Computed values

| formula | space group | case | theory | calculated electronic band gap [eV] |
|---|---|---|---|---|
| Li7NbO6 | R3 | - | HSE06@PBE | 5.80 |
| BiScPb$_{2}$O$_{6}$ | Fm$\bar{3}$m, No. 225 | on the lattice of Ba2ScBiO6 | HSE06 | 3.40 |
| NiPt$_{2}$Ti$_{3}$Si$_{3}$ | P3m1, No. 156 | -1% uniaxial strain along [11-20] | HSE06 | 1.30 |
| C2H4N4 | P21/c | at 1.5 GPa | evGW0@PBEsol | 8.08 |